Computed values

According to r2SCAN+rVV10, a surface Ga atom (bonded to 4 O, and to N of the adsorbate; 0.8 Å below the adsorbate-free surface's top heavy atom; one of 2 alike) beside intact adsorbed ZrCp(NMe2)3 on amorphous InGaZnO4 with 6.9 OH per nm² (coverage 0.86 per nm²) (remark: one small patch, and a learned potential made the glass; the surface is metastable, as it has a lower form; at best metastable, as a reacted form is lower) has a shortest Ga–O bond length of 1.85 Å, a maximum Ga–O bond length of 1.94 Å and a d(Ga–N_ads) of 2.07 Å.

According to optB88-vdW//r2SCAN+rVV10, the reaction Si-H* + Si3H8 → Si-SiH(SiH3)2* + H2 on silicon (100) surface, 2×1 dimer reconstruction, with one hydrogen atom on each dimer atom (supercell area of 1.18 nm²) (remark: r2SCAN+rVV10 missed its lab check on barriers) has an energy barrier with respect to the adsorbed state of 2.24 eV and a ΔE_TS (vs. separated reactants) of 1.65 eV.

According to r2SCAN, Ir on Al's site in α-Al2O3 (R-3c) (net spin 0 μB at charge 0 and 1 μB at charge -1) (remark: such values missed their lab check) has a spectral width of the emission at T = 0 K (h⁺ capture, initial q = -1) of 0.79 eV.

At the HSE06 (relaxed in HSE06) level, fluorine incorporated in place of oxygen in an amorphous oxide of In, Ga and Zn in the atomic ratio 5:1:6 (remark: a learned potential made the glass; not checked against measurements) shows a site-to-site spread (1σ) in the reaction energy of filling V_O from ½F2 (empty q = 0, filled q = +1, E_F at the CBM) of 0.48 eV.

According to r2SCAN, an O atom (bonded to 2 In and 1 Ga; to 3 In and 1 Ga without the defect; 2.27 Å from the defect) at an O vacancy (charge 0; the missing O was bonded to 2 In and 1 Ga; nearest metals In at 1.7 Å, In at 1.8 Å, Ga at 2.2 Å, In at 3.6 Å and Zn at 3.8 Å) in amorphous InGaZnO_x (In/Ga/Zn molar ratio 10/1/1) (remark: such values missed their lab check; a learned potential made the glass; it may ionize in a larger cell) has an oxygen-17 quadrupolar coupling C_Q of 5.54 MHz and an electric-field-gradient (EFG) asymmetry η of 0.49.

According to scalar-relativistic MP2, an isolated pair of neutral Cl and Ir atoms (lowest electronic state found, relative to the separate atoms) (remark: not checked against measurements; lacks spin-orbit coupling, which matters here) has an interaction energy at a separation of 1 Å of 130.2 eV, an interaction energy at a separation of 1.1 Å of 79.00 eV, an interaction energy at a separation of 1.2 Å of 47.64 eV, an interaction energy at a separation of 1.3 Å of 28.06 eV, an interaction energy at a separation of 1.4 Å of 15.66 eV and an interaction energy at a separation of 1.5 Å of 7.818 eV.

According to r2SCAN, β-Ga2O3 (C2/m) with substitutional Ta_Ga at a concentration of 3.2×10²¹ cm⁻³ (8.33% of Ga sites) (periodic supercell, dopant charge state q = 0, site next to 6 O, undoped r2SCAN cell parameters, SOC not included) (remark: the same calculation in HSE06 missed its lab check; dopant states pin the Fermi level, so the carrier count is an estimate) has a calculated bandgap shift upon doping, measured between the host-like band edges of 0.204 eV.

According to optB88-vdW//rev-vdW-DF2, SiClF/t-WSi2(112) (Si-terminated) (remark: the same calculation in rev-vdW-DF2 missed its lab check) has a formation energy ΔE_f with respect to gaseous HF, SiH4, HCl and H2 of -2.71 eV.

At the HSE06 level, near-interfacial V_O in an amorphous Al2O3/InGaZn4O7 bilayer, both layers amorphous (site in the amorphous InGaZn4O7 film, 5.0 Å off interface 2, bonds to 1 gallium, 3 indium and 1 zinc) (remark: one site in one model; one charge is only metastable; the glass itself may hold the carrier; not converged with the cell's size; a lower structure may be missing; this method missed its lab check) shows an ε(+2/+1) − E_VBM, a-InGaZn4O7 of 2.48 eV, a separation between the amorphous InGaZn4O7 conduction-band edge and the +2/+1 trap level, E_C − E_t of -0.01 eV, an ε(+2/+1) − E_VBM, a-Al2O3 of 2.72 eV and a separation between the amorphous Al2O3 conduction-band edge and the +2/+1 trap level, E_C − E_t of 2.71 eV.

According to DD-PBE0 on HSE06 geometries, the complex formed by hydrogen in an interstitial position and a gallium-site vacancy in gallium mononitride (charge -1, spin 1/2, about C1 symmetry, nucleus: Ga with 4 N at 1.93 to 1.95 Å, 1.93 Å from the atom with the most spin) (remark: the isotropic part lacks core polarization) has a ⁶⁹Ga isotropic hyperfine coupling of -97.9 MHz and a ⁶⁹Ga anisotropic hyperfine parameter b (A∥ = a + 2b) of 0.90 MHz.

At the DD-RSH-CAM level, interstitial Mo in rhombohedral YOF (R-3m) (remark: a lower state may be missing; this method missed its lab check on levels) shows a PL FWHM (300 K, electron capture, initial charge +3) of 0.66 eV.

According to LDA, rocksalt-structured Al0.75Sc0.25N with substitutional Ti (18.8% of cation sites) and charge-compensating cation vacancies (6.25% of cation sites) (stress-free, Al24Sc12Ti9N48 SQS supercell, one configuration) (remark: not checked against measurements) has a lattice parameter a of 4.173 Å.

At the r2SCAN level, near-interfacial V_O in an amorphous HfO2/InGaZn4O7 bilayer, both layers amorphous (at a depth of 2.7 Å in amorphous InGaZn4O7 from interface 1, with 1 Ga and 3 Zn nearest neighbors) (remark: one site in one model; shallow levels aren't counted; includes a wider rearrangement of the stack; a lower structure may be missing) shows a q for E_VBM ≤ E_F ≤ E_CBM in a-InGaZn4O7 of 2 e.

At the r2SCAN-D4//ωB97X-D3(BJ) level, the gas-phase negative-ion formation process ScS + e⁻ → S⁻ + Sc (remark: not checked against measurements) shows an E_th (thermochemical, 0 K) of 3.21 eV.

At the r2SCAN level, bcc Mo Σ9(114)[1-10] STGB (interstitial H at the boundary) (one H atom per 0.21 nm² of GB area, tension normal to the GB at 0 K, lateral lattice parameters fixed, 36-site bicrystal, minimum width 4.5 Å, GB spacing 14 Å, strain relative to the length of the clean bicrystal) shows a distance between the H-Mo neighbours that the load stretches most (at the highest stress) of 3.24 Å, a radius of the largest void, to the nearest nucleus (at the highest stress) of 2.5 Å and a largest lateral slip between neighbouring atoms (at the highest stress) of 0.4 Å.

According to r2SCAN, an O atom (bonded to 4 Zn; 3.59 Å from the defect) at interstitial H (charge +1; as a hydroxyl; nearest metals Zn at 2.5 Å, Zn at 2.5 Å, Zn at 2.7 Å, Zn at 2.9 Å and Zn at 3.2 Å) in a-GaZnO (Ga:Zn = 1:2) (remark: not checked against measurements; a learned potential made the glass; includes a lasting rearrangement of the glass; without the cell's charged background, about 0.2 eV higher per unit of positive charge; with the core hole its sign may differ) has an initial-state O 1s core-level binding energy shift relative to the O average in the defect-free film of 0.22 eV and an O 1s binding energy shift in the initial-state approximation, relative to the same atom without the defect of 0.03 eV.